formula; space group; method; result
yttrium neptunium oxide Y2NpO6; P42/mnm; r²SCAN+U; magnitude of the Np spin magnetic moment with spin-orbit coupling 0.98 Bohr magnetons
mercury uranium bromide Hg3UBr6; Pnnm; r²SCAN+rVV10; magnitude of the U spin magnetic moment with spin-orbit coupling 1.10 Bohr magnetons
cesium europium tin selenide Cs4EuSn3Se9; R3; r²SCAN+rVV10; "magnitude of the Eu spin magnetic moment with spin-orbit coupling 6.75 Bohr magnetons; net spin magnetic moment including spin–orbit interaction 6.94 μB per formula unit"
V-Pt-Zn compound VPt6Zn; P4/mmm; DFT (r2SCAN); magnitude of the V spin magnetic moment with spin-orbit coupling 1.24 Bohr magnetons
TlCd2MnBr8; P-1; r²SCAN+U+rVV10; "magnitude of the Mn spin magnetic moment with spin-orbit coupling 4.10 Bohr magnetons; net spin magnetic moment including spin–orbit interaction 4.01 μB per formula unit"
MnAl2Po4; I-42m; r²SCAN+rVV10; magnitude of the Mn spin magnetic moment with spin-orbit coupling 4.41 Bohr magnetons
NiPtPoO6; P42nm; r²SCAN+U; magnitude of the Ni spin magnetic moment with spin-orbit coupling 1.64 Bohr magnetons
Y3CmZr4O14; R-3m; DFT (r2SCAN); "abs(m_s) on Cm (SOC) 6.24 Bohr magnetons; net spin magnetic moment including spin–orbit interaction 6.83 μB per formula unit"
W-Ni-Rh compound WNi2Rh3; Cmmm; DFT (r2SCAN); "magnitude of the Ni spin magnetic moment with spin-orbit coupling 0.58 Bohr magnetons; magnitude of the Rh spin magnetic moment with spin-orbit coupling 0.24 Bohr magnetons; net spin magnetic moment including spin–orbit interaction 1.66 μB per formula unit"
Ti-Ni-Ir compound TiNi4Ir; F-43m; DFT (r2SCAN); "magnitude of the Ti spin magnetic moment with spin-orbit coupling 0.27 Bohr magnetons; magnitude of the Ni spin magnetic moment with spin-orbit coupling 0.43 Bohr magnetons; magnitude of the Ir spin magnetic moment with spin-orbit coupling 0.33 Bohr magnetons; net spin magnetic moment including spin–orbit interaction 1.49 μB per formula unit"
gallium uranium iodide GaUI4; C2/m; r²SCAN+rVV10; "magnitude of the U spin magnetic moment with spin-orbit coupling 2.71 Bohr magnetons; net spin magnetic moment including spin–orbit interaction 2.90 μB per formula unit"
Mn-Pt-Zn compound MnPt4Zn3; I4/mmm; DFT (r2SCAN); magnitude of the Mn spin magnetic moment with spin-orbit coupling 4.02 Bohr magnetons
Ra3NpO6; C2/m; r²SCAN+U; magnitude of the Np spin magnetic moment with spin-orbit coupling 0.99 Bohr magnetons
Pb2GdAl3O8; Pn-3m; DFT (r2SCAN); "magnitude of the Gd spin magnetic moment with spin-orbit coupling 6.84 Bohr magnetons; net spin magnetic moment including spin–orbit interaction 6.97 μB per formula unit"
bismuth chromium sulfide BiCrS2; R-3m; DFT (r2SCAN); magnitude of the Cr spin magnetic moment with spin-orbit coupling 2.74 Bohr magnetons
Mo-Cr-Ir compound MoCr2Ir5; Fmm2; DFT (r2SCAN); magnitude of the Cr spin magnetic moment with spin-orbit coupling 2.50 Bohr magnetons